Calculated properties

[PBEsol on rescaled r2SCAN geometries] cubic Cu in Fm3̄m, B_i–F_Cu defect pair, supercell, N_sites = 108 (remark: not checked against measurements; the lone B has another site of nearly the same energy; the interaction reaches far, so further shells and periodic images may matter; only an order of magnitude, with no vibrational entropy): log10 of the equilibrium association constant K = [XY]/([X][Y]) in dilute solution at 100 °C (pair and free-solute concentrations per host atom) = 14.2, log10 of the equilibrium association constant K = [XY]/([X][Y]) in dilute solution at 400 °C (pair and free-solute concentrations per host atom) = 7.6
[PBEsol on rescaled r2SCAN geometries] Al in Fm-3m, Mo-H pair (Mo on Al's site and interstitial H), 108-site supercell (remark: not checked against measurements; takes r2SCAN's k-mesh correction, which is too large for this functional; only an order of magnitude, with no vibrational entropy): log10 of the equilibrium association constant K = [XY]/([X][Y]) in dilute solution at 100 °C (pair and free-solute concentrations per host atom) = 3.7, log10 of the equilibrium association constant K = [XY]/([X][Y]) in dilute solution at 400 °C (pair and free-solute concentrations per host atom) = 2.4